First-principles data

Sr4LaTe5 [I4/mmm, tetragonal]
functional: r2SCAN+rVV10
interband ε2 at 0.5 eV: 2.6
interband ε2 at 0.75 eV: 6.5
interband ε2 at 1 eV: 1.2
interband ε2 at 1.25 eV: 2.1
interband ε2 at 1.5 eV: 1.7
interband ε2 at 2 eV: 0.44

Y4ZrSi3 [P-31m]
functional: DFT (r2SCAN)
magnetic moment at the Zr site: 0.08 μ_B